Task: estimate the r2SCAN+SOC result for orthorhombic BeHg₃S₂Te₂ in Cmm2.
Answer: enthalpy of formation -0.3 eV atom⁻¹

Task: estimate the PET-OMat-S (machine-learned potential) result for hexagonal Nb₂ScZn₆ in P6/mmm.
Answer: enthalpy of formation -0.1 eV atom⁻¹

Task: estimate the GGA-PBEsol result for Zn4STe3 in Amm2 (remark: without LO-TO splitting).
Answer: highest optical phonon frequency at Γ 267 cm^-1

Q: What does r²SCAN give for trigonal Cu₃Ga₂O₆Sc in P3̄m1 (remark: doubtful)?
A: The average lattice thermal conductivity at 300 K is 16.41 W m-1 K-1, the lattice thermal conductivity perpendicular to the c axis at 300 K is 13.17 W m-1 K-1 and the Tr(κL)/3 at 300 K with zero isotopic mass variance is 16.66 W m-1 K-1.

Q: What does r²SCAN give for Mg3ZnO4 in Cmmm?
A: The enthalpy of formation is -2.7 eV atom⁻¹.

Task: estimate the r2SCAN+D3(BJ)-ATM result for ZnCd2C3N6 in C2/m (+2% biaxial strain in the (010) plane, other dimensions held).
Answer: strain energy per atom 9.040 meV per atom and average of the two in-plane principal stresses (tension taken as positive) 5.661 GPa

Q: What does r²SCAN give for trigonal CGe₃SnZr₃ in P3m1?
A: The density of states within about 0.2 eV of the Fermi energy is 0.467 states/eV per atom.

Q: What does r2SCAN+D3(BJ)-ATM give for monoclinic Br₂Cl₂CsOTa in C2?
A: The enthalpy of formation is -2.1 eV atom⁻¹.